* Cd5SSe4 [I-4], (100) surface, 19.1 Å film: PBEsol IP 5.57 eV
* rhombohedral AgCuF6 [R-3, no. 148], (11-20) surface plane, 5.2 Å thick film: HSE06 IP 10.73 eV
* Rb3RhH6 [Fm-3m], (110) surface, 12.2 Å film: optB86b-vdW IP 3.62 eV
* GaP [P42/mnm], (100) surface, 13.3 Å film: MVS IP 5.94 eV [measured: GaP (F-43m): ionisation energy 5.65 eV ((100) face, cleaned and annealed surface, UV photoemission)]
* rhombohedral TlAsTe2 [R3m, no. 160], (11-20) surface plane, 4.2 Å thick film: BEEF-vdW IP 5.06 eV
* tetragonal RbNa2NiO2 [I4/mmm, no. 139], (100) surface plane, 4.6 Å thick film: HSE06 IP 2.81 eV
* AlSiCN [P3m1], (11-20) surface, 6.2 Å film: HSEsol IP 5.78 eV
* WMo2Se3Te3, neutral Te on the Se site (Te_Se) (next to 3 Mo) in a sheet, supercell of 27 atoms: HSE06 (remark: doubtful) IP 5.20 eV
* tetragonal SrYSe2F [P4/nmm, no. 129], (100) surface plane, 4.1 Å thick film: HSE06 IP 5.71 eV
* monoclinic In5GaSb6 [C2, no. 5], (100) surface plane, 20.5 Å thick film: TM IP 4.52 eV
* monoclinic Hf3TiS5Se3 [Cm, no. 8], sheet, N = 2 layers: HSE06+D3(BJ) (remark: doubtful) IP 6.44 eV
* MgPbSSe [P-6m2], (11-20) surface, 10.0 Å film: PBEsol IP 5.07 eV
* monoclinic LiAs [P21/c, no. 14], (001) surface plane, 9.4 Å thick film: PBEsol IP 3.94 eV
* monoclinic SrYCuS3 [P21/m, no. 11], (010) surface plane, 7.7 Å thick film: r2SCAN IP 4.85 eV
* rhombohedral HfSHBr [R3m, no. 160], sheet, N = 2 layers: PBEsol (remark: doubtful) IP 6.61 eV
* SiP, sheet: LDA IP 6.05 eV
* monoclinic CdSn5Se6 [C2/m, no. 12], (010) surface plane, 12.5 Å thick film: HSE06 IP 4.88 eV
* orthorhombic HgZn2S2Te [Imm2, no. 44], (100) surface plane, 8.0 Å thick film: HSE06 IP 6.07 eV
* ordered Cd0.6Zn0.4S, (100) film, t_film ≈ 8 Å, surface ∥ parent {110}_cubic, outermost S → Te: SCAN+rVV10 IP 5.02 eV
* Ba4SbI5 [C2/m], (010) surface, 10.1 Å film: HSE12 IP 4.13 eV
* Pb4SSe3 [C2/m], (010) surface, 8.6 Å film: HSE06 IP 4.99 eV
* trigonal KCrOsO6 [P312, no. 149], (11-20) surface plane, 10.2 Å thick film: r2SCAN (remark: not the ground state) IP 5.81 eV
* GaAl2As3 [Pmn21], (010) surface, 12.1 Å film: MS2 IP 5.33 eV
* monoclinic Si2CGe [Cm, no. 8], (010) surface plane, 10.0 Å thick film: PBEsol IP 4.86 eV